DFT results

GaP (gallium monophosphide) (No. 216), primary P recoil, 144-atom simulation box at 0 K, 4 bonded Ga neighbours, knock-on along [0.32 -0.48 1] at 26° to the direction towards one of them, Ga atom 2.1 Å forward along the recoil axis and 1.0 Å off it
functional: r2SCAN molecular dynamics
remark: not checked against measurements
energy stored in the relaxed damage (after a recoil of 39.1 eV): 5.31 eV
energy stored in the relaxed damage (after a recoil of 42.8 eV): 6.43 eV

wurtzite zinc monoxide, nearest-neighbor Cu_{Zn}–V_{O} pair, spin-polarized, total moment 1 μB at charge state 0 and 0 μB at charge state -1
functional: r²SCAN
remark: one charge is never the lowest (negative U); such values missed their lab check
relaxation energy (charge 0, from the geometry of charge -1): 0.59 eV
Huang Rhys factor (charge 0, from the geometry of charge -1): 22
effective phonon energy (charge 0, along the 0/-1 configuration coordinate): 20 meV
relaxation energy (charge -1, from the geometry of charge 0): 0.70 eV
Huang Rhys factor (charge -1, from the geometry of charge 0): 22
effective phonon energy (charge -1, along the 0/-1 configuration coordinate): 26 meV

amorphous In-Ga-Zn-O (In:Ga:Zn = 3:2:1), In atom (bonded to 5 O; to 6 O without the defect; 3.51 Å from the defect) at an O vacancy (charge +2; the missing O was bonded to 2 In and 1 Ga; nearest metals Ga at 2.3 Å, In at 2.5 Å, In at 2.6 Å, Zn at 2.9 Å and In at 3.1 Å)
functional: r²SCAN
remark: not checked against measurements; a learned potential made the glass; without the cell's charged background, about 0.2 eV higher per unit of positive charge; with the core hole its sign may differ
initial-state In 1s binding-energy shift (relative to its element's mean in the defect-free film): 0.14 eV
initial-state In 1s binding-energy shift (relative to the same atom without the defect): -0.15 eV

amorphous GeSe, reaction Ge-Ge + H2O → Ge-OH + H-Ge of one molecule with one Ge-Ge bond, at the bond with the lowest transition state found
functional: r2SCAN+rVV10
remark: barely checked against measurements; a learned potential made the glass; probably about 0.2 eV too low, to judge by coupled cluster on molecules
activation barrier (from the molecule's lowest state beside the bond): 0.48 eV

β-trisilicon tetranitride, Pd_{Si}, charge +1, spin 1/2, about Cs symmetry, nucleus: N with 3 Si at 1.71 to 1.73 Å, 4.39 Å from the atom with the most spin
functional: HSE06
isotropic ¹⁴N hyperfine coupling a: 4.58 MHz
axial ¹⁴N hyperfine coupling b (A∥ = a + 2b): 1.83 MHz
quadrupole coupling eQVzz/h of ¹⁴N: -2.00 MHz
field-gradient asymmetry η: 0.19
net spin on the atom (in its Voronoi cell): 0.032 electrons
net s spin on the atom (in its PAW sphere): 0.002 electrons

bare Ni(111), surface Ni atom (bonded to 9 Ni, and to Cl of the adsorbate; level with the adsorbate-free surface's top heavy atom; one of 7 alike) beside the adsorbed product of the step MoCl5 → MoCl4* + Cl*, coverage 1.20 per nm²
functional: r2SCAN on r2SCAN+rVV10 geometries
remark: the product may have lower forms
Bader charge of Ni (ground state): 0.12 e
Bader charge of Ni (with the core hole, counting its charge): 0.24 e
local spin moment of Ni (ground state): 0.83 μB
local spin moment of Ni (with the core hole): -0.03 μB
range of the initial-state Ni 2p3/2 shifts over the like atoms (highest less lowest): 0.13 eV

the gas-phase ligand exchange BBr3 + SiH2I2 → BBr2I + SiH2BrI
functional: PW6B95-D3(BJ)//ωB97X-D3(BJ)
remark: not checked against measurements
reaction enthalpy at 298 K: 6.2 kJ/mol

wurtzite aluminium nitride, nearest-neighbor Li_{Al}–S_{N} pair, charge 0, spin 1/2, about Cs symmetry, nucleus: Al with 4 N at 1.89 to 1.90 Å, 2.82 Å from the atom with the most spin
functional: HSE06
remark: the isotropic part lacks core polarization
isotropic ²⁷Al hyperfine coupling a: 6.39 MHz
axial ²⁷Al hyperfine coupling b (A∥ = a + 2b): 0.39 MHz